DFT results

Formula; Space group; System; Theory; Sodium vacancy migration energy for three-dimensional diffusion [eV]
monoclinic Na3AlF6; P21/c; ion: Na, by: vacancy, directions: 3; r²SCAN (on a learned potential's structures, which DFT didn't relax again where its forces were small, with any size correction from that potential's own relaxations); 0.50